Computed values

NbTa11Se48I4 (space group P2) / DFT-r2SCAN (remark: doubtful: the cells may differ in a second way, such as a distortion that only some of them made, so their differences needn't come from the stated change) / excess enthalpy over a mechanical mixture of P4/mnc Nb3Se12I and P4/mnc Ta3Se12I -1.508 meV atom⁻¹
Nb5TaSe24I2 (space group Cccm) / DFT-PBEsol (remark: doubtful: the cell and its end members may not have kept one structure) / excess enthalpy over a mechanical mixture of P4/mnc Nb3Se12I and P4/mnc Ta3Se12I -2.99 meV atom⁻¹